DFT results

When the (01-13) surface plane of trigonal U5Co3Ni [No. 156] is calculated with r2SCAN meta-GGA, the surface energy γ is 1.70 J/m^2.
We ran r2SCAN meta-GGA on the (110) surface of SiI4 [I-42m] and found that its surface energy γ is 0.03 J/m^2.
We ran r2SCAN meta-GGA on the (221) surface plane of monoclinic La2MgGeO6 [No. 9] and found that its surface energy γ is 1.27 J/m^2.
We ran r2SCAN meta-GGA on the (113) surface of TiTa2Co9 [P4/mmm] and found that its surface energy γ is 2.54 J/m^2.
We ran r2SCAN meta-GGA on the (0001) surface plane of trigonal Li3LaAs2 [No. 164] and found that its surface energy γ is 0.58 J/m^2.
We ran r2SCAN+rVV10 on the (211) surface plane of tetragonal AsCl5 [No. 129] (remark: perhaps lowered by a distortion) and found that its surface energy γ is 0.16 J/m^2.
We ran r2SCAN+rVV10 on the (213) surface of HgGeSb2 [I-42d] and found that its surface energy γ is 0.56 J/m^2.
When the (100) surface plane of orthorhombic Sm2CrNiSi4 [No. 59] is calculated with r2SCAN meta-GGA, the surface energy γ is 1.66 J/m^2.
When the (100) surface plane of tetragonal Be2CO4 [No. 122] is calculated with r2SCAN meta-GGA, the surface energy γ is 0.99 J/m^2.
When the (100) surface plane of cubic MnCo2Rh [No. 216] is calculated with r2SCAN meta-GGA, the surface energy γ is 2.14 J/m^2.
We ran r2SCAN meta-GGA on the (112) surface plane of orthorhombic Ti4CrMnInSb [No. 25] and found that its surface energy γ is 1.36 J/m^2.
When the (001) surface of Na2Se2O7 [Pnma] is calculated with r2SCAN meta-GGA, the surface energy γ is 0.21 J/m^2.
We ran r2SCAN+rVV10 on the (111) surface plane of cubic Cu3AsTe4 [No. 215] and found that its surface energy γ is 0.44 J/m^2.
When the (230) surface plane of monoclinic MgAl2SiN4 [No. 7] is calculated with r2SCAN meta-GGA (remark: may be polar), the surface energy γ is 2.24 J/m^2.
When the (100) surface plane of tetragonal NbTcO4 [No. 109] is calculated with r2SCAN meta-GGA, the surface energy γ is 1.25 J/m^2.
When the (201) surface plane of tetragonal VMn4B3 [No. 140] is calculated with r2SCAN meta-GGA, the surface energy γ is 2.85 J/m^2.
We ran r2SCAN+rVV10 on the (110) surface of Ag2CuAsS4 [I-42m] and found that its surface energy γ is 0.47 J/m^2.
When the (100) surface plane of cubic Cr3CoNiGeC [No. 216] is calculated with r2SCAN meta-GGA, the surface energy γ is 2.45 J/m^2.
When the (20-21) surface plane of hexagonal Mn3Ir4Ga [No. 187] is calculated with r2SCAN meta-GGA, the surface energy γ is 2.15 J/m^2.
When the (211) surface of ScPt2Zn [Fm-3m] is calculated with r2SCAN meta-GGA, the surface energy γ is 1.47 J/m^2.
We ran r2SCAN meta-GGA on the (0001) surface plane of α-Na2Ti3Cl8 and found that its surface energy γ is 0.31 J/m^2.
When the (111) surface plane of cubic FeTe2 [No. 205] is calculated with r2SCAN+rVV10, the surface energy γ is 0.65 J/m^2.
When the (001) surface plane of tetragonal Ta19Ir18Cu3 [No. 123] is calculated with r2SCAN meta-GGA, the surface energy γ is 1.80 J/m^2.
We ran r2SCAN meta-GGA on the (100) surface plane of tetragonal NiPd2Ag [No. 123] and found that its surface energy γ is 1.55 J/m^2.